First-principles data

[DFT (r2SCAN)] Hf5 N4 Zr1 (C2/m, No. 12): ε2^inter(0.5 eV) = 48, ε2^inter(0.75 eV) = 37, ε2^inter(1 eV) = 28, ε2^inter(1.25 eV) = 25, ε2^inter(1.5 eV) = 22, ε2^inter(2 eV) = 21
[DFT (r2SCAN)] Ag3 Ba2 Ge1 (Pmm2, No. 25): volume per atom = 29.5 Å3/atom
[r2SCAN shifted to the HSE06 gap] K3 O6 Rb1 Te2 (P321, No. 150): index of refraction at 589 nm for light polarized perpendicular to the c-axis = 1.77, nc(589 nm) = 1.67
[DFT (r2SCAN)] Ag1 F5 Ga1 Li1 (C2/c, No. 15): computed energy band gap = 3.07 eV
[hybrid DFT (HSE06)] K1 O3 Pt1 (R-3, No. 148): computed band gap in one spin channel = 3.62 eV
[DFT (r2SCAN)] Ga6 Mn2 Sc3 (Pnma, No. 62): 3d orbital population per Sc atom (occupied states) = 1.9, mean energy of the filled scandium 3d states measured from the Fermi level = -1.83 eV, 3d orbital population per Mn atom (occupied states) = 5.7, mean energy of the filled manganese 3d states measured from the Fermi level = -2.72 eV, 4s orbital population per Ga atom (occupied states) = 1.1, mean energy of the filled gallium 4s states measured from the Fermi level = -6.84 eV
[DFT (r2SCAN)] Ti4VZn (C2/m): Ti 3d projected DOS at the Fermi level (states/eV per Ti atom) = 0.70, V 3d projected DOS at the Fermi level (states/eV per V atom) = 0.45, Zn 3d projected DOS at the Fermi level (states/eV per Zn atom) = 0.016
[DFT (r2SCAN)] NbCo2Zn (P4/mmm): ρλ along the worst axis = 17.2 ×10⁻¹⁶ Ω m²
[hybrid DFT (HSE06)] Ag12 O7 Te1 (R-3, No. 148): computed energy band gap = 0.00 eV
[DFT (r2SCAN)] Ag1 Au2 Y3 (P4/mmm, No. 123): shear modulus = 32.8 GPa, Young's modulus E = 87.5 GPa, ν = 0.33, calculated density = 9.14 g/cm3, bulk modulus = 86.7 GPa, AU = 0.02
[r2SCAN+rVV10] C7H6ClNS (P-1, No. 2): average Bader volume per C atom = 10.0 Å3, average Bader volume per H atom = 5.1 Å3, average Bader volume per N atom = 16.0 Å3, average Bader volume per S atom = 30.4 Å3, average Bader volume per Cl atom = 29.4 Å3
[hybrid DFT (HSE06)] Na3 Ni5 O10 (P-1, No. 2): computed energy band gap = 2.11 eV
[DFT (r2SCAN)] Ga4 La3 (Immm, No. 71): volume per atom = 26.3 Å3/atom
[DFT (r2SCAN)] Ga4 Ir3 (R-3m, No. 166): heat of formation = -0.44 eV/atom
[r2SCAN+rVV10] Cs1 Te4 Yb1 (P4/nbm, No. 125): bulk elastic modulus = 29 GPa
[DFT (r2SCAN)] Zr2PdZn16 (R3m): shear modulus = 64.3 GPa, Young's modulus E = 163 GPa, ν = 0.27, calculated density = 7.94 g/cm3, bulk modulus = 116 GPa, AU = 0.03